Task: estimate the ωB97M-V/C-PCM//B3LYP-D4 result for the aqueous cleavage of the Ge-Si bond of Ge(OH)3-SiH3 (a cluster model of SiGe) by water (helped by H3PO4) (3 further explicit waters, etchant at 1 mol/L, direct path with no adduct) (remark: this method missed its lab check; ωB97M-V's barriers for Ge and SiGe are far above those from measured etch rates).
Answer: Gibbs free energy barrier at 25 °C (largest rise from the reactants or any preceding minimum) 191.5 kJ mol⁻¹ and log10(k_Eyring/s⁻¹) per bond at 25 °C with 1 mol/L etchant -20.8

Task: estimate the ωB97M-V/SMD//B3LYP-D4 result for the Si–N bond-breaking reaction of Si(NH2)(OH)2-NHSiH3 (a cluster representing silicon nitride) with HF and HCl in water (explicit solvation by 3 extra waters, 1 molar etchant in preassociated form, associative channel) (remark: this method missed its lab check; probably overstates the barrier, as another protonated group would leave first; rough, as its top isn't a saddle; ωB97M-V's Si-N barriers are far below those from measured etch rates).
Answer: Gibbs free energy barrier at 25 °C (largest rise from the reactants or any preceding minimum) 24.7 kJ mol⁻¹ and log10 of the per-bond transition state theory rate in s⁻¹ at 25 °C with 1 M preformed etchant complex 8.5

Q: What does r2SCAN-D4/SMD//B3LYP-D4 give for the aqueous cleavage of the Nb-O bond of NbO(OH)2-ONbO(OH)2 (a cluster model of Nb2O5) by HF2⁻ (3 further explicit waters, etchant at 1 mol/L, an alternative to the lowest path found, a path on which the metal first binds the new group) (remark: this method missed its lab check; rough, as a constrained structure stands in for a saddle; the metal has fewer neighbors than in many solids, so may react far more easily than its film; the metal may hold too few waters; ωB97M-V's barriers on metals are below measured ones; forms with a further bridge, which can be much lower, were left out)?
A: The Gibbs free energy barrier at 25 °C (largest rise from the reactants or any preceding minimum) is 50.8 kJ mol⁻¹.

Task: estimate the LC-ωPBE-D3(BJ)/SMD//B3LYP-D4 result for Si–O bond cleavage in Si(OSiH3)(OH)2-OSiH3 (a cluster model of SiO2) by H3PO4 in aqueous solution (1 extra explicit H2O, 1 M etchant, associative mechanism) (remark: this method missed its lab check).
Answer: Gibbs free energy barrier at 25 °C (largest rise from the reactants or any preceding minimum) 77.1 kJ mol⁻¹ and log10(k_Eyring/s⁻¹) per bond at 25 °C with 1 mol/L etchant -0.7

Q: What does PBE0-D3(BJ)/SMD//B3LYP-D4 give for the wet-etch step in which H3PO4 in water breaks the Si-C bond of the SiC or SiCO model cluster Si(OH)2F-CH2SiH3 (extra explicit waters: 3, etchant: 1 M, mechanism: associative) (remark: this method missed its lab check)?
A: The Gibbs free energy barrier at 25 °C (largest rise from the reactants or any preceding minimum) is 150.3 kJ mol⁻¹ and the log10(k_Eyring/s⁻¹) per bond at 25 °C with 1 mol/L etchant is -13.5.

Task: estimate the r2SCAN-D4/SMD//B3LYP-D4 result for Si–Si bond oxidation by H2SO5 in water at a Si(OH)2-Si edge site of the H-capped Si10 cage cluster modeling Si(100) (3 additional explicit water molecules, 1 M preassociated etchant, stepwise oxidation) (remark: this method missed its lab check).
Answer: Gibbs free energy barrier at 25 °C (largest rise from the reactants or any preceding minimum) 62.8 kJ mol⁻¹ and log10 of the per-bond transition state theory rate in s⁻¹ at 25 °C with 1 M preformed etchant complex 1.8

Q: What does LC-ωPBE-D3(BJ)/SMD//B3LYP-D4 give for the splitting of the germanium model compound Ge(GeH3)(OH)2-GeH3 at the Ge-Ge bond by the HF2⁻ anion in water (extra explicit waters: 4, etchant: 1 M, mechanism: associative) (remark: this method missed its lab check; ωB97M-V's barriers for Ge and SiGe are far above those from measured etch rates)?
A: The Gibbs free energy barrier at 25 °C (largest rise from the reactants or any preceding minimum) is 128.7 kJ mol⁻¹ and the log10(k_Eyring/s⁻¹) per bond at 25 °C with 1 mol/L etchant is -9.8.

Q: What does ωB97M-V/C-PCM//B3LYP-D4 give for hydrolytic cleavage of the silicon–nitrogen bond of the SiCN model compound SiF3-NHSi(CH3)3 by H2O in an aqueous medium (in neat water with 3 additional explicit waters, associative route) (remark: this method missed its lab check; rough, as its top isn't a saddle; ωB97M-V's Si-N barriers are far below those from measured etch rates)?
A: The Gibbs free energy barrier at 25 °C (largest rise from the reactants or any preceding minimum) is 37.2 kJ mol⁻¹ and the log10 of the Eyring rate constant per bond (s⁻¹) in pure water at 25 °C is 6.3.

Task: estimate the r2SCAN-D4/SMD//B3LYP-D4 result for hydrolytic cleavage of the yttrium–oxygen bond of the Y2O3 model compound YCl2(H2O)-OY(OH)2(H2O) by H2O in an aqueous medium (neat H₂O, hydrolytic route, 3 added explicit H₂O) (remark: this method missed its lab check; the metal has fewer neighbors than in many solids, so may react far more easily than its film; the metal may hold too few waters; ωB97M-V's barriers on metals are below measured ones; forms with a further bridge, which can be much lower, were left out).
Answer: Gibbs free energy barrier at 25 °C (largest rise from the reactants or any preceding minimum) 49.2 kJ mol⁻¹ and log10 of the Eyring rate constant per bond (s⁻¹) in pure water at 25 °C 4.2

Q: What does r2SCAN-D4/SMD//B3LYP-D4 give for Ge–Si bond oxidation by aqueous H2O2/NH3 in the GeH(OH)2-SiH3 cluster model of SiGe (3 additional explicit water molecules, 1 M preassociated etchant, stepwise oxidation) (remark: this method missed its lab check; ωB97M-V's barriers for Ge and SiGe are far above those from measured etch rates)?
A: The Gibbs free energy barrier at 25 °C (largest rise from the reactants or any preceding minimum) is 39.0 kJ mol⁻¹ and the log10 of the per-bond transition state theory rate in s⁻¹ at 25 °C with 1 M preformed etchant complex is 6.0.

Task: estimate the ωB97M-V/SMD//B3LYP-D4 result for the aqueous cleavage of the Si-O bond of Si(CH=CH2)(CH3)2-OSiH3 (a cluster model of a silylated oxide or low-k film) by HF2⁻ (extra explicit waters: 3, etchant: 1 M, mechanism: associative) (remark: this method missed its lab check).
Answer: Gibbs free energy barrier at 25 °C (largest rise from the reactants or any preceding minimum) 75.3 kJ mol⁻¹, log10(k_Eyring/s⁻¹) per bond at 25 °C with 1 mol/L etchant -0.4 and log_10 of the per-bond second-order Eyring rate constant (M⁻¹ s⁻¹) at 25 °C in the dilute limit -0.4

Q: What does PBE0-D3(BJ)/SMD//B3LYP-D4 give for Si-C cleavage by NH2O⁻(aq) in SiF3-CH2SiH3 (cluster model for SiC or SiCO) (extra explicit waters: 3, etchant: 1 M, mechanism: associative) (remark: this method missed its lab check)?
A: The free energy of activation ΔG_act (25 °C, max. rise from reactants or any prior minimum, even off-path) is 136.1 kJ mol⁻¹ and the log10(k_Eyring/s⁻¹) per bond at 25 °C with 1 mol/L etchant is -11.0.